First-principles data

crystal	space group	system	method	result
hcp Y	P6<sub>3</sub>/mmc	+0.75% [11-20] uniaxial strain	PET-OMat-S (machine-learned potential)	frequency of the lowest Γ-point optical mode (negative values denote imaginary frequencies) 77.54 cm-1
AlB<sub>4</sub>As<sub>5</sub>	Fmm2	-	GFN1-xTB (tight binding)	frequency of the lowest Γ-point optical mode (negative values denote imaginary frequencies) -329.9 cm-1
Ta<sub>3</sub>Nb<sub>3</sub>Si<sub>2</sub>	R32	-	MACE-MPA-0 (machine-learned potential)	frequency of the lowest Γ-point optical mode (negative values denote imaginary frequencies) 95.28 cm-1
CsBiF<sub>6</sub>	R-3	-	DFT-PBE	frequency of the lowest Γ-point optical mode (negative values denote imaginary frequencies) 47.94 cm-1; orientationally averaged electronic relative permittivity ε<sub>r</sub>,∞ 2.197; n<sub>∞</sub> (orientational average) 1.482; Δn (n<sub>e</sub> − n<sub>o</sub>) 0.010
NiCuAl<sub>2</sub>	P4/mmm	+1.5% (001) biaxial strain	DFT-PBE	frequency of the lowest Γ-point optical mode (negative values denote imaginary frequencies) 142.5 cm-1
cubic Li<sub>3</sub>Bi	-	ε = -2.25% along [111], all other strain components zero	DFT-r2SCAN	frequency of the lowest Γ-point optical mode (negative values denote imaginary frequencies) 156.8 cm-1
beta-SiC	-	+1.2% [001] uniaxial strain	GFN1-xTB (tight binding)	frequency of the lowest Γ-point optical mode (negative values denote imaginary frequencies) 681.0 cm-1
ZrRu<sub>3</sub>C	Pm-3m	pressure: 6 GPa	DFT-PBE	frequency of the lowest Γ-point optical mode (negative values denote imaginary frequencies) 160.8 cm-1
alpha-Zr	P63/mmc	-3.6% biaxial strain in the (0001) plane	PET-MAD-S 1.6 (machine-learned potential)	frequency of the lowest Γ-point optical mode (negative values denote imaginary frequencies) 77.99 cm-1
SnSSe	-	2D sheet, ε<sub>biax</sub> = +1.2% in plane	PET-MAD-S 1.6+D3(BJ) (machine-learned potential)	frequency of the lowest Γ-point optical mode (negative values denote imaginary frequencies) 132.2 cm-1
ScNiSb	F-43m	lattice fixed to that of ScPtSb	MACE-MPA-0 (machine-learned potential)	frequency of the lowest Γ-point optical mode (negative values denote imaginary frequencies) 153.7 cm-1
L12 LaSn<sub>3</sub>	-	+0.75% [001] uniaxial strain	PET-MAD-S 1.6 (machine-learned potential)	frequency of the lowest Γ-point optical mode (negative values denote imaginary frequencies) 41.90 cm-1